{"compound": "In2B2P3As", "space_group": "Pmm2, no. 25", "method": "PBE", "density of states within about 0.2 eV of the Fermi level [states/eV per atom]": 0.074}
{"compound": "KMnS2", "space_group": "C2/c, no. 15", "system": "+0.8% uniaxial strain along [100]", "method": "SevenNet-l3i5 (machine-learned potential)", "volume [Å³/atom]": 24.0}